First-principles data

compound; symmetry; system; method; remark; result; experiment
ordered AlSb₀.₅P₀.₅; #122; -; the study of doping limits (r2SCAN+rVV10, against HSE06's band edges); -; "n-type doping limit below the conduction-band bottom -0.56 eV; p-type doping limit above the valence-band top -0.31 eV"; -
HfOS; P4/nmm; -; DD-RSH-CAM with spin-orbit coupling; -; calculated band gap 1.89 eV; -
Gd2Al3; R-3m; (0001) surface; r2SCAN; on (0001), with the saddle 0.32 eV below the gas; barrier to splitting gaseous H2O in r2SCAN 0.00 eV; -
L21 Cu₂HfAl(221) surface; -; -; r2SCAN; -; surface energy 2.02 J/m2; -
Sc₄CuAg₂; #139; -; r2SCAN; -; volume 19.8 Å³/atom; -
Hf2CuGa3; Cm; -; r2SCAN; -; volume 16.4 Å³/atom; -
Ca₃In₂O₆; #26; vanadium incorporated on the indium sublattice; the study of a defect (r2SCAN, against HSE06's band edges); -; defect's formation energy in mid-gap, under the growth that favours it -0.14 eV; -
Na4Al3Si3O12(OH); R3c; (11-20) surface; r2SCAN+rVV10; a learned potential puts a cut that couldn't be used 0.17 J/m² lower; "semilocal electron affinity 2.58 eV; semilocal ionisation energy 7.29 eV"; -
Ba₂Ta₅O₉(001) surface; #123; -; RPBE; -; adsorption energy of C by RPBE 2.62 eV; -
B20 NiSi; P213; (201) surface, no spin; r2SCAN; -; surface energy 0.94 J/m2; -
WSi; P213; -; r2SCAN; -; formation energy -0.16 eV/atom; -
tetragonal spinel LiZnNbO₄; -; -; r2SCAN+rVV10; -; "shear modulus 52 GPa; Young's modulus 137 GPa"; -
Cu(CO)(HSO₄); #14; -; r2SCAN+rVV10; -; "shear modulus 9 GPa; Young's modulus 23 GPa"; -
Mg₂Ir₅GeB₂; #127; -; r2SCAN; -; net magnetic moment 0.00 μB/atom; -
1T-TaTe₂; #164; spin polarisation off; r2SCAN+rVV10; -; "density 8.83 g/cm³; cohesive energy 4.84 eV/atom; states at Fermi level 0.588 per eV per atom"; TaTe2 (C2/m): density = 9.4 g/cm³
ordered Mg₀.₅Hg₀.₅Te(11-20) surface; #160; -; r2SCAN+rVV10; -; "semilocal electron affinity 4.59 eV; semilocal ionisation energy 5.33 eV"; -